Calculations on ordered Si₀.₅Ge₀.₂₅Sn₀.₂₅ [No. 160] with RPBE yield an electronic density of states near the Fermi level (within about 0.2 eV) of 0.045 states/eV per atom.
Calculations on Zr₂CaBaO₆ [No. 123] (on the lattice of BaSrZr2O6) with PBE0@PBE yield a theoretical direct band gap of 5.898 eV.
Calculations on NiAs-type NiTe [No. 194] (+0.5% biaxial strain in the (0001) plane) with PW91 (remark: without LO-TO splitting) yield a highest phonon wavenumber at q = 0 (without LO–TO splitting) of 164 cm^-1.
With GGA-PBE, we obtain for TaScO₄ [No. 115] a m_h* (harmonic average over directions) of 1.304 m0.